Computed values

* Al2 Cu1 Ir1 Ru2 (P4/mmm): r2SCAN mean atomic volume 13.1 A^3/atom